First-principles data

We ran LAK ΔSCF on r²SCAN geometries on an In atom (with a share of the trapped electrons; neighbours O at 2.12, 2.14 and 2.18 Å; nearest metal In at 2.90 Å; 3.11 Å from the defect) at interstitial H (charge -1; as a hydroxyl; nearest metals Ga at 2.5 Å, Ga at 2.6 Å, Zn at 2.6 Å, In at 2.7 Å and Ga at 2.8 Å) in amorphous InGaZnO4 (cooled at 270 K/ps) (remark: not checked against measurements; a learned potential made the glass; it may ionize in a larger cell; metals trap two of the electrons, and in HSE06 such forms are almost never as stable as charge +1; includes a lasting rearrangement of the glass; without the cell's charged background, about 0.2 eV higher per unit of positive charge) and found that its core-level In 3d binding-energy shift (relative to its element's mean in the defect-free film) is -0.57 eV.